Within DFT (PBE), GaAl2As3 in Imm2 (remark: doubtful: it includes the strain energy of another functional's geometry) is found to have an E_form of -0.4 eV/atom.